Computed values

We ran r²SCAN+rVV10 on atomic H adsorbed on GaAs(110), with one OH on each top Ga and one H on each top As (coverage 0.74 per nm²) (remark: the surface is metastable, as it has a lower form; at best metastable, as a reacted form is lower in r2SCAN+rVV10; a bond of the surface opens) and found that its shortest adsorbate–surface H–As distance is 1.50 Å.